Compound	Space group	Case	Theory	Remark	Result
beta-gallium oxide	#12	Sb(Ga) center, octahedral Ga site, neutral charge state, defect concentration 1 × 10²⁰ cm⁻³	HSE06 (partly with r2SCAN force constants) + T-matrix and Boltzmann transport	the same calculation in r2SCAN missed its lab check; the longest shear waves are probably too slow	mean phonon-defect scattering rate τ⁻¹ at 1 THz from the mass perturbation VM alone 0.048 ns⁻¹
α-alumina	#167	Hf(Al) center, defect charge +1, concentration 1e20 cm⁻³, carrier-phonon scattering not included	r2SCAN + T-matrix and Boltzmann transport	this method missed its lab check on dopants that give free carriers	mean phonon-defect scattering rate τ⁻¹ at 2 THz from the mass perturbation VM alone 3.8 ns⁻¹; mean phonon-defect scattering rate τ⁻¹ at 3 THz from the mass perturbation VM alone 57 ns⁻¹; mean phonon-defect scattering rate τ⁻¹ at 4 THz from the mass perturbation VM alone 550 ns⁻¹; mean phonon-defect scattering rate τ⁻¹ at 6 THz from the mass perturbation VM alone 90 ns⁻¹; mean phonon-defect scattering rate τ⁻¹ at 8 THz from the mass perturbation VM alone 71 ns⁻¹; mean phonon-defect scattering rate τ⁻¹ at 12 THz from the mass perturbation VM alone 43 ns⁻¹
AlSb	F-43m	P on Al's site, neutral, 1e20 defects/cm³	HSE06 (partly with r2SCAN force constants) + T-matrix and Boltzmann transport	the same calculation in r2SCAN missed its lab check; from a small supercell, whose images affect the defect strongly	mean phonon-defect scattering rate τ⁻¹ at 0.5 THz from the mass perturbation VM alone 6.8e-05 ns⁻¹; mean phonon-defect scattering rate τ⁻¹ at 1 THz from the mass perturbation VM alone 0.0014 ns⁻¹; mean phonon-defect scattering rate τ⁻¹ at 1.5 THz from the mass perturbation VM alone 0.013 ns⁻¹; mean phonon-defect scattering rate τ⁻¹ at 2 THz from the mass perturbation VM alone 0.076 ns⁻¹; mean phonon-defect scattering rate τ⁻¹ at 3 THz from the mass perturbation VM alone 0.091 ns⁻¹
4H-silicon carbide	-	Ir(Si) center, 4H, hexagonal silicon site, +1 charge state, defect density 1e20 cm⁻³, electron-phonon scattering neglected	HSE06 (partly with r2SCAN force constants) + T-matrix and Boltzmann transport	the same calculation in r2SCAN missed its lab check on dopants that give free carriers; from a small supercell, whose images affect the defect strongly	mean phonon-defect scattering rate τ⁻¹ at 2 THz from the mass perturbation VM alone 4.0 ns⁻¹; mean phonon-defect scattering rate τ⁻¹ at 3 THz from the mass perturbation VM alone 50 ns⁻¹; mean phonon-defect scattering rate τ⁻¹ at 4 THz from the mass perturbation VM alone 710 ns⁻¹; mean phonon-defect scattering rate τ⁻¹ at 6 THz from the mass perturbation VM alone 140 ns⁻¹; mean phonon-defect scattering rate τ⁻¹ at 8 THz from the mass perturbation VM alone 63 ns⁻¹; mean phonon-defect scattering rate τ⁻¹ at 12 THz from the mass perturbation VM alone 69 ns⁻¹